[MS-B86bl] selenium in Pm-3m: density of states within about 0.4 eV of the Fermi level = 0.502 states/eV per atom
[DFT-HSE06] LaAu4AgGa2 in R-3m, (11-20) surface, 11.1 Å film: calculated band gap = 0.00 eV
[DFT-PBEsol] Hf₈Sb₃As in Amm2: density of states within about 0.4 eV of the Fermi level = 0.608 states/eV per atom, energy of mixing from Hf2As and Hf2Sb in the I4/mmm structure = 19.76 meV/atom
[DFT-r2SCAN] Co₃Pd in P6₃/mmc, (10-10)-oriented surface, 8.9 Å film: mean distance to the nearest neighbour = 2.430 Å, distance between the film's outermost nuclei = 7.568 Å, shortest distance between two atoms = 2.350 Å
[DFT-HSE06] barium metaniobate in Pbam, (1 0 0)-oriented surface, 9.1 Å film: electron affinity = 3.04 eV
[DFT-PBEsol] Ba₄Pd₄LiAg₃Zn₄ in R3m: formation energy = -0.38 eV/atom
[vdW-DF-C09] LaSc3I4Br4 in Cm (remark: doubtful: the cell and its end members may not have kept one structure): energy of mixing from ScIBr and LaIBr in the P21/m structure = 25.38 meV/atom
[DFT-HSE06] Ti₃SiO₈ in Cm, neutral missing oxygen atom (site 3 of 8), 36-atom cell, from the pure elements (remark: doubtful: it includes the strain energy of another functional's geometry): formation energy = 5.63 eV
[PBE0] AlB₂PAs₂ in Imm2, neutral antisite phosphorus on the arsenic sublattice, 30-atom cell: calculated widest gap near the Fermi level = 2.016 eV, calculated gap between filled and empty levels = 2.016 eV
[DFT-HSE06] molybdenum mononitride in P31c, arsenic-on-molybdenum substitution (site 1 of 2), 1 in 24 (remark: doubtful: the cells may differ in a second way, such as a distortion that only some of them made, so their differences needn't come from the stated change): substitution energy = 5.09 eV
[DFT (LDA)] Pb8S4Se3Te in P-1, neutral S vacancy (site 2 of 2), 32-atom cell, from the pure elements (remark: doubtful: it includes the strain energy of another functional's geometry): formation energy = 2.60 eV
[HSE12s] Sc₈Ta in I4/mmm: density of states within about 0.4 eV of the Fermi level = 1.036 states/eV per atom
[PBEsol+SOC] Mn2As in F-43m (remark: doubtful): net magnetic moment = 0.33 μB/atom
[SevenNet-l3i5 (machine-learned potential)] AlB2-type hafnium diboride, rhodium-on-hafnium substitution, 1 in 8: substitution energy = 4.10 eV
[DFT-HSE06] Ca₃In₃Sn₂ in Cmcm: density of states within about 0.4 eV of the Fermi level = 0.414 states/eV per atom
[vdW-DF3-opt2] CuAl₅ in P4/mmm, (1 0 1)-oriented surface, 5.4 Å film: work function = 4.35 eV